Calculated properties

1. C (Fd-3m), B on C's site next to Si on C's site, charge 0, spin 1/2, about C3v symmetry, nucleus: C with 4 C at 1.53 to 1.55 Å, 4.2 Å from the atom with the most spin, mean of 3 alike: r²SCAN on HSE06 geometries (remark: in a test radical the isotropic part was over 25% off the all-electron value) ¹³C Fermi contact term a 6.07 MHz, dipolar part of the ¹³C hyperfine interaction, (A∥ − A_iso)/2 2.44 MHz
2. substitutional N on an O site near the amorphous HfO2/amorphous InGa3Zn2O8 interface, 5.5 Å into the amorphous HfO2 from interface 1, at a site bonded to 4 Hf: DFT-HSE06 (remark: one site in one model) net spin polarization N↑ − N↓ in charge state +3 2 μB, N–O bond length, the shortest bond of the N atom, in charge state +3 1.248 Å, IAO atomic charge of N for the defect in charge state +3 -0.09 e, largest atomic Hirshfeld spin population, on N, charge state +3 1.17 μB
3. amorphous oxide with a metal composition of In:Ga:Zn = 2:1:3, Zn atom (bonded to 4 O; 3.97 Å from the defect) at an O vacancy (charge +2; the missing O was bonded to 1 Ga and 3 Zn; nearest metals Zn at 2.2 Å, Ga at 2.2 Å, Zn at 2.2 Å, Zn at 2.6 Å and Ga at 3.2 Å): HSE06 on r²SCAN geometries (remark: such values missed their lab check; a learned potential made the glass; includes a lasting rearrangement of the glass) zinc-67 quadrupolar coupling C_Q 23.7 MHz
4. In-Zn-O in the amorphous phase (In:Zn at. ratio 1:3), Zn atom (bonded to 4 O; 3.99 Å from the defect) at an O vacancy holding one H (charge -1; as H on metal; the missing O was bonded to 1 In and 3 Zn; nearest metals In at 1.5 Å, Zn at 1.8 Å, Zn at 1.9 Å, Zn at 2.2 Å and In at 3.3 Å): LAK on r²SCAN geometries (remark: such values missed their lab check; a learned potential made the glass; it may ionize in a larger cell; metals trap two of the electrons, and in HSE06 such forms are almost never as stable as charge +1) zinc-67 quadrupolar coupling C_Q 19.6 MHz
5. N2H4 adsorbed on (111)-oriented rhodium after prior adsorption of 1.3 C₅H₅ groups per nm², 1.57 nm² cell: rev-vdW-DF2 (remark: this method missed its lab check on clean surfaces) ΔE_ads (negative for stable adsorption) -1.29 eV
6. CH2CHCH2/Pt(111) adsorption system: optB88-vdW//rev-vdW-DF2 (remark: the same calculation in rev-vdW-DF2 missed its lab check) formation energy referenced to gas-phase CH4 and H2 1.66 eV
7. cubic Y2O3 (Ia-3), interstitial Ga, in the lowest form on its migration path: DFT-HSE06 (remark: not checked against measurements) relaxation volume (charge state +3, electron reservoir at the VBM) 16.9 Å^3, ΔV_rel (q = +3, EF = EC) 30.8 Å^3
8. amorphous phase of Al2SiO5, reaction Si-O + H2 → Si-H + H-O of one molecule with one Si-O bond, at one 1.57 Å bond picked for a low transition state, with the attacked Si bonded to 4 O, and the leaving O to 1 Si and 1 Al at an angle of 147° to the bond: r²SCAN on r²SCAN+rVV10 geometries (remark: not checked against measurements; a learned potential made the glass; the search is unsure in glasses with a metal) initial-state energy (molecule next to the bond) referenced to the free gas and the bare glass 0.20 eV
9. amorphous oxide with a metal composition of In:Ga:Zn = 1:4:1, O atom (bonded to 1 In, 1 Ga and 1 Zn; 3.28 Å from the defect) at interstitial H (charge -1; as a hydroxyl; nearest metals Ga at 2.3 Å, Zn at 2.6 Å, Ga at 2.6 Å, In at 2.8 Å and Zn at 2.9 Å): HSE06 on r²SCAN geometries (remark: such values missed their lab check; a learned potential made the glass; metals trap two of the electrons, and in HSE06 such forms are almost never as stable as charge +1; includes a lasting rearrangement of the glass) ¹⁷O NMR quadrupolar coupling parameter C_Q 5.73 MHz
10. amorphous Ga-Zn oxide (Ga:Zn = 5:1), O atom (bonded to 3 Ga; 3.85 Å from the defect) at an O vacancy (charge +2; the missing O was bonded to 3 Ga; nearest metals Ga at 1.8 Å, Ga at 2.4 Å, Ga at 2.6 Å, Ga at 2.9 Å and Ga at 3.3 Å): DFT-r2SCAN (remark: not checked against measurements; a learned potential made the glass; includes a lasting rearrangement of the glass; without the cell's charged background, about 0.2 eV higher per unit of positive charge; with the core hole its sign may differ) initial-state ΔBE(O 1s) vs. the O mean in the defect-free film 0.34 eV, ΔEB(O 1s, initial state) with respect to the same site in the defect-free cell -0.02 eV
11. AbA AbA-stacked WSSe bilayer with the lower layer ordered Se-W-S and the upper layer S-W-Se, from the bottom, at +2% biaxial strain, sites lettered from the bottom, anions in capitals: optB86b-vdW (remark: not checked against measurements; sensitive to the choice of valence shells) total energy minus that of the AbA BcB stacking sequence 77.72 meV per unit cell, d_int (distance between the layers' facing atomic planes) 3.635 Å
12. reaction WOCl4(g) + 2/3 CH3CH2OH(g) → W(s) + 1/3 CO2(g) + CO(g) + 4 HCl(g): RPBE//rev-vdW-DF2 (remark: this method missed its lab check, putting depositions too far uphill) reaction energy from total electronic energies 3.32 eV, ΔrG at 200 °C, pi = 1 bar for every gas 0.50 eV, ΔrG at 300 °C, pi = 1 bar for every gas 0.00 eV, ΔrG at 400 °C, pi = 1 bar for every gas -0.50 eV
13. In-Ga-O in the amorphous phase (In:Ga at. ratio 1:5), Ga atom (bonded to 5 O; to 4 O without the defect; 3.47 Å from the defect) at interstitial H (charge -1; as a hydroxyl; nearest metals Ga at 2.3 Å, Ga at 2.5 Å, Ga at 2.6 Å, Ga at 2.7 Å and Ga at 2.9 Å): LAK on r²SCAN geometries (remark: such values missed their lab check; a learned potential made the glass; metals trap two of the electrons, and in HSE06 such forms are almost never as stable as charge +1; includes a lasting rearrangement of the glass) ⁷¹Ga quadrupolar coupling constant C_Q -3.7 MHz
14. diamond cubic Si (Fd-3m), Pt on Si's site next to Se on Si's site, charge +1, spin 1/2, about C1 symmetry, nucleus: Pt with 3 Si at 2.32 to 2.34 Å and 1 Se at 2.52 Å, part of the defect and with the most spin: DD-PBE0 on HSE06 geometries (remark: transition-metal guests' couplings missed their lab check; sensitive to the k-mesh; rough, as it's sensitive to the k-mesh; the orbital term is left out, and may be large) anisotropic ¹⁹⁵Pt hyperfine coupling constant b (A∥ = a + 2b) 264 MHz
15. zircon (ZrSiO4), O-site N (N_O), net spin 1 μB at charge +4 and 2 μB at charge +3: DFT-r2SCAN (remark: it has rearranged away from the named sites; the same atoms are lower as another defect; one charge is never the lowest (negative U); such energies were too low in their lab check) Eem for electron capture at q = +4 (vertical, if radiative) 2.79 eV, vertical photoionization energy for hole emission from charge state +4 2.45 eV
16. RhAl (CsCl prototype), Σ5 (310)[001] symmetric tilt GB, Ni on Al site, substituting on the most open Al site, one solute atom per 0.84 nm²: DFT-r2SCAN (remark: not checked against measurements) bulk-to-segregation-site energy difference for the solute, substitutional in bulk RhAl as reference (negative = exothermic segregation) 0.22 eV
17. reaction Ti(CH3)2Cp2* → Ti(CH3)Cp2* + CH3* on Si-terminated C54-TiSi2(111) precovered with 8.8 Cl per nm², 1.82 nm² cell: r²SCAN+rVV10//rev-vdW-DF2 (remark: the same calculation in rev-vdW-DF2 missed its lab check on clean surfaces' barriers; the surface itself rearranges; the layer rearranges into a lower form than its reference; the barrier may be far too high, as the path may not begin at the reactant's lowest pose; counts from the reactant's rearranged layer; the top may be too high, as its layer is in a higher form than the reactant's; may include a further rebuilding of the surface; no saddle, and the path may rise further) E_max(proposed path) − E(adsorbed reactant) 0.83 eV
18. monoclinic Ga2O3, vacancy–Zr complex (V_O–Zr_Ga), on the Ga site with 6 O neighbours at a mean 2.00 Å and the O site with 3 Ga neighbours at a mean 1.87 Å, net spin 0 μB at charge +1 and 1 μB at charge 0: DFT-r2SCAN (remark: the pair isn't bound at some charges; one charge would lose its carrier to a band; such barriers missed their lab check, and real ones can be far lower) classical electron-capture energy barrier from the crossing of the configuration-coordinate curves, initial charge +1 0.36 eV
19. zinc-blende GaAs (F-43m), Cu on Ga's site, net spin 1 μB at charge -1 and 0 μB at charge -2: DFT-r2SCAN ΔQ (-1/-2) 1.55 amu^½ Å, largest atomic displacement between the -1 and -2 charge states 0.05 Å
20. antipolar o-HfO2 (Pbca) with 3.12% anion-site N doping compensated by V_O on 1.56% of O sites, clamped to the polar phase's (001) plane at -2% biaxial strain, in its own lowest orientation, Hf32O61N2 cell: DFT (LDA) (remark: not checked against measurements) computed Eg (counting any defect levels) 3.3 eV
21. fluorinated monoclinic HfO2 (001) bearing 7.6 bridge-bonded F/nm², then modified by 0.9/nm² substitutions of 2 F for an O, recoil ejection of HfF from the surface, kick along the outward normal to the group HfF as a whole, which has 3 Hf-O and 3 Hf-F bonds to the surface and whose Hf lies 1.70 Å below the highest atom, 1.06 nm² cell at 0 K, one trajectory after a recoil of 16.03 eV, the departing fragment being the kicked atoms with any ligands that hung on them, less any that have broken away: r²SCAN molecular dynamics (remark: may be off, as the trajectory didn't conserve energy well) force pulling the departing fragment back at t = 140.45 fs -0.36 eV/Å, force pulling the departing fragment back at t = 171.56 fs -0.04 eV/Å, force pulling the departing fragment back at t = 201.56 fs 0.05 eV/Å, force pulling the departing fragment back at t = 231.56 fs 0.22 eV/Å, force pulling the departing fragment back at t = 266.17 fs 1.84 eV/Å, force pulling the departing fragment back at t = 303.17 fs 0.32 eV/Å
22. aqueous reaction with reactants HOCl and Si(OH)3(GeH3) and products HCl and Si(OH)3(OGeH3), undissociated molecules at 1 mol/L in pure water, no explicit solvent: ωB97M-V/SMD//B3LYP-D4 (remark: checked against only a few measurements) ΔG at 25 °C -385.0 kJ mol⁻¹, electronic energy change of the reaction -392.3 kJ mol⁻¹
23. N on O's site near the interface of amorphous HfO2 on amorphous In3GaZn2O8, 0.5 Å into the amorphous In3GaZn2O8 from interface 1: DFT-r2SCAN (remark: one site in one model; a metastable level in HSE06; the glass itself may hold the carrier; includes a wider rearrangement of the stack; its depth differs with its charge; the same calculation in HSE06 missed its lab check) Fermi level above the amorphous In3GaZn2O8 VBM at which charge states +5 and +4 have equal formation energy 1.06 eV, Fermi level above the amorphous In3GaZn2O8 VBM at which charge states +4 and +3 have equal formation energy 0.45 eV
24. In-Zn-O in the amorphous phase (In:Zn at. ratio 2:1), O atom (bonded to 3 In; 2.69 Å from the defect) at an O vacancy holding two H (charge +2; as one H on metal and a hydroxyl; the missing O was bonded to 4 In; nearest metals In at 1.9 Å, In at 2.4 Å, In at 2.5 Å, In at 2.9 Å and Zn at 3.5 Å): LAK on r²SCAN geometries (remark: such values missed their lab check; a learned potential made the glass) ¹⁷O NMR quadrupolar coupling parameter C_Q 3.97 MHz
25. hydroxylated α-cristobalite SiO2(101) (single silanols, 4.9 OH/nm²), Ga atom (bonded to 3 Br, and to O of the surface) of intact adsorbed GaBr3, coverage 0.61 per nm²: r²SCAN on r²SCAN+rVV10 geometries Bader charge on Ga in the ground state 1.48 e, net Bader charge of the core-ionized gallium atom, core-hole charge included 1.70 e, adsorbate's uptake of Bader electrons in response to core ionisation (overstates the charge transfer) 0.12
26. gas-phase dissociation MnCp(CO)(NH3)⁺ → MnCp(NH3)⁺ + CO: ωB97M-V//ωB97X-D3(BJ) (remark: not checked against measurements; a ground state's spin is unsure) dissociation energy at 0 K 0.34 eV
27. aqueous Sn(OH)2F-OSn(OH)3 + H3PO4 reaction (Sn–O cleavage, SnO2 cluster model), 3 further explicit waters, etchant at 1 mol/L, a path on which the metal first binds the new group: LC-ωPBE-D3(BJ)/SMD//B3LYP-D4 (remark: this method missed its lab check; rough, as its top isn't a saddle; the metal has fewer neighbors than in many solids, so may react far more easily than its film; the metal may hold too few waters; ωB97M-V's barriers on metals are below measured ones; forms with a further bridge, which can be much lower, were left out) ΔG‡ at 25 °C (maximum rise in G from the reactants or any prior minimum) 58.8 kJ mol⁻¹, per-bond log10 TST rate (rate in s⁻¹) for 1 M etchant at T = 25 °C 2.5
28. N on O's site near the interface of amorphous Al2O3 on amorphous InGa3Zn2O8, 1.2 Å into the amorphous Al2O3 from interface 1, at a site bonded to 2 Al + 1 Ga: DFT-HSE06 (remark: one site in one model; this method missed its lab check) isotropic HFCC (14N) of the atom with the largest spin population, charge state +3 31.0 MHz
29. the reaction HCOOH* → CHOH* + O* on Ru(0001) precovered with 2.9 PF3 per nm², 1.02 nm² cell: harmonic transition-state theory on rev-vdW-DF2 (remark: this method missed its lab check on clean surfaces' barriers; an adsorbed state may be short-lived) log10 of the reverse rate constant in s⁻¹ at 300 °C, per site at unit coverages 2.2
30. wurtzite GaN, Ga-site Ce (Ce_Ga), charge +1, no free-carrier scattering, 1e20 defects/cm³: PBEsol (partly with r²SCAN force constants) + T-matrix and Boltzmann transport (remark: the same calculation in r2SCAN missed its lab check on dopants that give free carriers; the defect's scattering is probably a little low) average phonon-defect scattering rate at 1 THz 0.76 ns⁻¹, average phonon-defect scattering rate at 1.5 THz 7.9 ns⁻¹, average phonon-defect scattering rate at 2 THz 160 ns⁻¹, average phonon-defect scattering rate at 3 THz 81 ns⁻¹, average phonon-defect scattering rate at 4 THz 52 ns⁻¹, average phonon-defect scattering rate at 6 THz 43 ns⁻¹
31. first transition state in the aqueous cleavage of the Ti-N bond of Ti(OOH)(OH)2-NHTi(OH)3 (a cluster model of titanium nitride in peroxide) by H2O2 (keeping its O-O bond), 3 further explicit waters, etchant at 1 mol/L, a path on which the metal first binds the new group; at this point: Ti-O forms: B3LYP-D4/C-PCM imaginary-mode frequency νi (magnitude) 74 1/cm, angle between the forming bond and the leaving-group bond 100 °
32. amorphous In-Zn oxide (In:Zn = 1:2), In atom (bonded to 4 O and 1 H; to 5 O without the defect; 1.83 Å from the defect) at interstitial H (charge -1; as H on metal; nearest metals Zn at 1.6 Å, In at 1.8 Å, Zn at 2.3 Å, Zn at 3.3 Å and In at 3.4 Å): DFT-r2SCAN (remark: not checked against measurements; a learned potential made the glass; usually not the lowest form at this charge; without the cell's charged background, about 0.2 eV higher per unit of positive charge; with the core hole its sign may differ) initial-state ΔBE(In 1s) vs. the In mean in the defect-free film 0.03 eV, ΔEB(In 1s, initial state) with respect to the same site in the defect-free cell 0.01 eV